DFT-r2SCAN predicts that Na2O7Sb4 [C2/c, #15] has an E_f of -1.57 eV per atom.
r²SCAN+DMFT at 600 K with a fixed double counting gives Al6FeSn2 [P-62m, #189] a share of the density of states projected onto magnetic ions at the poorer gap edge in dynamical mean-field theory (0 if there is no gap or a wide band sets it) of 0.00 % and a mean persistent Fe moment (DMFT) of 0.04 Bohr magnetons.
DFT-r2SCAN predicts that the (101) facet of Co3Ga2Sb2 [Immm, #71] has a surface formation energy of 0.33 J/m^2.
DFT-r2SCAN predicts that Li2Ni(CO3)2 [P21/c] has a calculated VBM–CBM gap of 2.99 eV.
DFT-r2SCAN gives O3PaTl [Fd-3m, #227] a density of 8.43 g/cm3, an E_compound − E_competing phases of 28 meV/atom and a cohesion energy of 6.32 eV per atom.
DFT-r2SCAN predicts that Ca3Mg2Fe(CO3)6 [P-1] has an E_f of -2.20 eV per atom.
r²SCAN0 gives chalcopyrite As2BeSi a calculated min. direct gap of 2.44 eV, a density of 4.15 g/cm3 and an E_compound − E_competing phases of -131 meV/atom.
DFT-r2SCAN gives zinc blende GaSb [F-43m, #216] a magnetic moment per atom of 0.00 μ_B/atom.